Calculated properties

Within PBEsol on r2SCAN+rVV10 geometries, the short-circuited Al/o-ZrO2/Al heterostructure (polar Pca2_1 phase, all layers (111)-oriented) (tFE = 6 cation layers, Al (fcc) strained to the FE, abrupt interfaces, single domain, P referenced to Fm-3m fluorite) (remark: not checked against measurements) is found to have an internal electric field along the film normal (positive along the polarization) of 0.7 MV/cm. Within r2SCAN+rVV10, a zero-bias junction of w-AlN(0001) with Hf-terminated HfN(111) on both sides (single-domain film of 8 cation layers, sharp interfaces, rocksalt HfN electrodes strained to the film lattice) (remark: not checked against measurements) is found to have an internal electric field along the film normal (positive along the polarization) of 9.4 MV/cm. a shorted capacitor of tetragonal (P4mm) PbTiO3 (001) between Pt(001) electrodes (16 cation planes thick, ending in TiO2 below and PbO above, fcc Pt strained to fit the film, abrupt single-domain model, polarized toward the top interface) was studied in TASK on r2SCAN+rVV10 geometries (remark: not checked against measurements), where its internal electric field along the film normal (positive along the polarization) equals -0.4 MV/cm. Within r2SCAN+rVV10, the SrVO3(001)/Pca2_1-ZrO2(001)/SrVO3(001) heterostructure in short circuit with SrO electrode termination at both interfaces (8 cation planes thick, cubic perovskite SrVO3 strained to fit the film, abrupt single-domain model, polarization counted from cubic fluorite) (remark: not checked against measurements; the electrode is strained by up to 6.3%; sensitive to spin) is found to have an internal electric field along the film normal (positive along the polarization) of 1.2 MV/cm. the short-circuited Ir/o-HfO2/Ir heterostructure (polar Pca2_1 phase, all layers (111)-oriented) (tFE = 6 cation layers, Ir (fcc) strained to the FE, abrupt interfaces, single domain, P referenced to Fm-3m fluorite) was studied in PBEsol on r2SCAN+rVV10 geometries (remark: not checked against measurements), where its internal electric field along the film normal (positive along the polarization) equals 0.9 MV/cm. Within LDA on r2SCAN+rVV10 geometries, a shorted MIM structure with iridium-terminated IrAl(001) plates and a (001)-oriented P4mm PbTiO3 insulator (17 cation planes with TiO2 outermost, IrAl (structure type CsCl) strained to the film's in-plane cell, sharp-interface monodomain model) (remark: not checked against measurements; the electrode is strained by up to 8.3%; carriers spilled into the film in r2SCAN+rVV10, so barriers and fields reflect a pinned band edge, not the interface) is found to have an internal electric field along the film normal (positive along the polarization) of -2.3 MV/cm. WZ Al0.67Sc0.33N(0001) between (0001)-oriented rhenium plates with no voltage across them (8 cation layers thick, ordered alloy with zigzag minority-cation chains, hcp Re strained to match the film, single domain, abrupt interfaces) was studied in self-consistent HSE06 on r2SCAN+rVV10 geometries (remark: not checked against measurements; a hybrid is unreliable in the metal), where its internal electric field along the film normal (positive along the polarization) equals 0.1 MV/cm. (0001)-oriented wurtzite Al0.67Sc0.33N between shorted (111)-oriented platinum electrodes (8 cation planes thick, ordered alloy with zigzag chains of the rarer cation, fcc Pt strained to fit the film, single domain, with 1 N added for each outermost cation at its top interface, polarized toward the top interface) was studied in TASK on r2SCAN+rVV10 geometries (remark: not checked against measurements), where its internal electric field along the film normal (positive along the polarization) equals -0.2 MV/cm. (0001)-oriented wurtzite AlN between shorted (110)-oriented niobium electrodes (single-domain slab with 8 cation planes, bcc niobium strained to fit it, atomically abrupt interfaces) was studied in RPBE on r2SCAN+rVV10 geometries (remark: not checked against measurements), where its internal electric field along the film normal (positive along the polarization) equals 2.8 MV/cm. a ferroelectric o-phase (Pca21) Hf0.5Zr0.5O2 (001) layer between two grounded Mo (111) contacts (single-domain ordered-alloy slab with 8 cation planes, bcc molybdenum strained to fit it, atomically abrupt interfaces, polarization measured from the cubic fluorite structure) was studied in r2SCAN+rVV10 (remark: not checked against measurements; the electrode is strained by up to 6.3%; an electrode reconstructed), where its internal electric field along the film normal (positive along the polarization) equals 4.5 MV/cm. (0001)-oriented wurtzite GaN between shorted (111)-oriented palladium electrodes (8-cation-layer film, fcc Pd electrodes strained to the film's lattice, monodomain, sharp interfaces) was studied in PBEsol on r2SCAN+rVV10 geometries (remark: not checked against measurements), where its internal electric field along the film normal (positive along the polarization) equals -1.2 MV/cm. a shorted capacitor of tetragonal (P4mm) BaTiO3 (001) between RuO2-ended SrRuO3(001) electrodes (17 cation planes thick, ending in BaO, cubic perovskite SrRuO3 strained to fit the film, abrupt single-domain model) was studied in RPBE on r2SCAN+rVV10 geometries (remark: not checked against measurements; sensitive to spin; a band edge may be pinned at the Fermi level), where its internal electric field along the film normal (positive along the polarization) equals -2.2 MV/cm. a shorted capacitor of tetragonal (P4mm) BaTiO3 (001) between TiC(001) electrodes (16 cation planes thick, ending in TiO2 below and BaO above, rock-salt TiC strained to fit the film, abrupt single-domain model, polarized toward the top interface) was studied in RPBE on r2SCAN+rVV10 geometries (remark: not checked against measurements; the electrode is strained by up to 8.2%; a band edge may be pinned at the Fermi level), where its internal electric field along the film normal (positive along the polarization) equals -1.4 MV/cm. a ferroelectric o-phase (Pca21) HfO2 (001) layer between two grounded N-terminated VN (111) contacts (abrupt monodomain MFM stack, ferroelectric of 8 cation layers, rs-VN strained to its lattice, P with respect to cubic fluorite) was studied in r2SCAN+rVV10 (remark: not checked against measurements; an electrode reconstructed), where its internal electric field along the film normal (positive along the polarization) equals 9.1 MV/cm. Within PBEsol on r2SCAN+rVV10 geometries, a shorted capacitor of wurtzite Al0.67Sc0.33N (0001) between Al(111) electrodes (8 cation planes thick, ordered alloy with zigzag chains of the rarer cation, fcc Al strained to fit the film, abrupt single-domain model, with 1 N added for each outermost cation at its top interface, polarized toward the top interface) (remark: not checked against measurements; an electrode reconstructed; a band edge is near the Fermi level in r2SCAN+rVV10, so carriers may spill into the film) is found to have an internal electric field along the film normal (positive along the polarization) of -3.6 MV/cm. (0001)-oriented wurtzite Al0.67Sc0.33N between shorted (110)-oriented molybdenum electrodes (6-cation-plane alloy film, zigzag-chain minority-cation order, Mo (bcc) strained to match, abrupt contacts, single-domain state) was studied in TASK on r2SCAN+rVV10 geometries (remark: not checked against measurements; the film is so thin that its interfaces distort its middle), where its internal electric field along the film normal (positive along the polarization) equals 4.3 MV/cm.